DFT results

crystal, system, method, remark, "packing density with the lowest energy per molecule (out of 3.58, 4.09 and 4.77) [molecules/nm²]"
adsorbate-free Mo(110) surface, "ordered monolayer of the thiol C8H18S (R-SH → RS* + ½ H2, R = octyl)", optB88-vdW on rev-vdW-DF2 geometries, this kind of calculation missed its lab check, 3.58